Simulation summary

- OH-covered a-SiO$_2$ with 4.1 OH nm⁻², reaction O-H* + O-Fe(iPr-amd)* → (O)2Fe* + HiPr-amd (later ligand exchange; following O-H* + Fe(iPr-amd)2 → O-Fe(iPr-amd)* + HiPr-amd; the grafted Fe is bonded to one O of the surface; iPr-amd = N,N'-diisopropylacetamidinato), in-plane supercell area 1.45 nm²: r2SCAN+rVV10 (remark: this method missed its lab check on barriers; a lower path may exist; may be largely strain; one patch of a glass that a learned potential made) forward reaction barrier, E$_a$,fwd 0.25 eV, backward barrier from the adsorbed products 1.13 eV, overall energy barrier including desorption (largest rise from any state to a later one) 2.35 eV